When Ge on Zr's site next to N on O's site in monoclinic ZrO2 (P21/c) (charge 0, spin 1/2, on the O site with 3 Zr at a mean 2.09 Å, about C1 symmetry) is calculated with PBEsol on HSE06 geometries (remark: this charge is never the stable one), the net spin on all the Ge atoms is -0.01 electrons, the net spin on all the N atoms is 0.83 electrons, the net spin on all the O atoms is 0.19 electrons and the net spin on all the Zr atoms is -0.01 electrons.

We ran DD-PBE0 on HSE06 geometries on interstitial W in zinc-blende SiGe (F-43m) (an ordered alloy, charge +1, spin 1/2, about C3v symmetry) (remark: sensitive to the k-mesh) and found that its net spin on all the Ge atoms is 0.46 electrons, its net spin on all the Si atoms is 0.28 electrons and its net spin on all the W atoms is 0.26 electrons.

When Si on Ge's site next to a vacancy of Ge in rutile GeO2 (P42/mnm) (charge -3, spin 1/2, about C1 symmetry) is calculated with HSE, the net spin on all the Ge atoms is -0.01 electrons, the net spin on all the O atoms is 1.02 electrons and the net spin on all the Si atoms is -0.01 electrons.

We ran r2SCAN on HSE06 geometries on platinum at a substitutional site in diamond-cubic germanium (at the experimental lattice constants, -1 charge state, spin-1/2, near-Cs symmetry) (remark: sensitive to the k-mesh) and found that its net spin on all the Ge atoms is 0.76 electrons and its net spin on all the Pt atoms is 0.24 electrons.